Ti4CdAg (space group P4/mmm)
functional: AM05
atomic volume: 17.1 Å³/atom

Mg5Ni (space group P4/mmm)
functional: HSE06 hybrid DFT
atomic volume: 19.6 Å³/atom